Al2SiSe (space group I-42d, tetragonal), P_Si, 1 in 8 | HSE06 | substitution energy E_sub -0.5 eV
Pt3SnSeS7 (space group P1, triclinic), N_S (site 2 of 7), 1 in 28 | rVV10 | cell spin magnetic moment 1 Bohr magnetons | largest on-site spin moment 0.607 Bohr magnetons
Pt3Cu (space group R-3m), (10-10) surface, 4.7 Å film | HSE06 | computed electronic band gap 0.0 eV
TaRh3, (111) film, about 11 Å thick | r²SCAN | computed electronic band gap 0.0 eV